non-crystalline Si<sub>2</sub>N<sub>2</sub>O with surface densities of 1.7 NH<sub>2</sub>, 3.4 OH and 3.4 NH per nm², after adsorbing 0.8 HF per nm², 1.18 nm² cell by r2SCAN+rVV10 (remark: a rebuilt layer, which a real surface needn't reach; from a provisional projection; one patch of a glass that a learned potential made; the starting surface has a lower form) => bond-averaged F-Si ICOHP for added F atoms with Si coordination number 1 -8.73 eV, mean F-Si bond order (ICOBI) for added F bonded to 1 Si 0.64